{"formula": "Al4TiGeO10", "sg": "Amm2, #38", "case": "Ti(Al)[0] defect (site 2 of 2), 48-atom cell, from the pure elements", "xc": "SevenNet-l3i5+D3(BJ) (machine-learned potential)", "formation energy E_f [eV]": 0.3}
{"formula": "Mg6YAg4", "sg": "P-6m2, #187", "case": "V(Mg)[0] defect (4-fold site), 33-atom cell, from the pure elements", "xc": "r2SCAN", "formation energy E_f [eV]": 1.1}
{"formula": "Ca3CoIn3Sn2", "sg": "P-62m, #189", "case": "In(Ca)[0] defect, 27-atom cell, from the pure elements", "xc": "LDA", "remark": "doubtful: it includes the strain energy of another functional's geometry", "formation energy E_f [eV]": 1.1}
{"formula": "Mg4In4Sn", "sg": "I4/mmm, #139", "case": "Sn(i)[0] defect, 27-atom cell, from the pure elements", "xc": "PET-OMat-S (machine-learned potential)", "formation energy E_f [eV]": 1.7}
{"formula": "Zr4InN", "sg": "P2/m, #10", "case": "Zr(i)[0] defect, 24-atom cell, from the pure elements", "xc": "PBEsol", "formation energy E_f [eV]": 4.7}
{"formula": "MgCd5S6", "sg": "P3m1, #156", "case": "V(Cd)[0] defect (site 5 of 5), 48-atom cell, from the pure elements", "xc": "r2SCAN", "formation energy E_f [eV]": 4.8}
{"formula": "Sr3Ti2SnO9", "sg": "P-3m1, #164", "case": "Ti(Sr)[0] defect (site 1 of 2), 30-atom cell, from the pure elements", "xc": "PET-OMat-S (machine-learned potential)", "remark": "doubtful: the cell's symmetry or starting geometry may have kept it from a lower structure", "formation energy E_f [eV]": 4.1}
{"formula": "ordered Mg2.5Zn0.5Ag", "sg": "Pbam, #55", "case": "V(Mg)[0] defect (next to 4 Ag, 8 Mg and 2 Zn), 32-atom cell, from the pure elements", "xc": "r²SCAN+rVV10", "formation energy E_f [eV]": 0.5}
{"formula": "Y3Al4Ge2", "sg": "P31m", "case": "neutral Al-on-Ge antisite, 27-atom cell, from the pure elements", "xc": "HSE06", "remark": "doubtful: it includes the strain energy of another functional's geometry", "formation energy E_f [eV]": 0.7}
{"formula": "IrRhCoAl3", "sg": "Pmm2, #25", "case": "V(Ir)[0] defect (next to 8 Al, 2 Co and 4 Ir), 48-atom cell, from the pure elements", "xc": "r2SCAN", "remark": "doubtful: it includes the strain energy of another functional's geometry", "formation energy E_f [eV]": 1.8}
{"formula": "LaNi3GaB", "sg": "P-31m, #162", "case": "Ni(Ga)[0] defect, 36-atom cell, from the pure elements", "xc": "PBEsol", "remark": "doubtful", "formation energy E_f [eV]": 0.2}
{"formula": "VCo3Si5", "sg": "I-4m2", "case": "neutral O interstitial, 36-atom cell, from the pure elements", "xc": "HSE06", "remark": "doubtful: it includes the strain energy of another functional's geometry", "formation energy E_f [eV]": -1.1}